First-principles data

- a free-standing (111) film of 5 cation layers cut from non-polar orthorhombic (Pbcn) ZrO2, indexed on a 5.0 × 5.6 × 5.2 Å cell, with 4 H2O taken up on each face per 48 Å² cell: one-shot HSE06 on r²SCAN+rVV10 orbitals and geometries (remark: not checked against measurements) parent bulk phase energy with the monoclinic (P21/c) bulk set to zero 108.6 meV per cation
- a free-standing (101) film of 5 cation layers cut from tetragonal (P42/nmc) HfO2, indexed on a 3.6 × 3.6 × 5.2 Å cell, with 4 × (O replaced by 2 F) on each face per 45 Å² cell: LDA on r²SCAN+rVV10 geometries (remark: not checked against measurements) parent bulk phase energy with the monoclinic (P21/c) bulk set to zero 114.6 meV per cation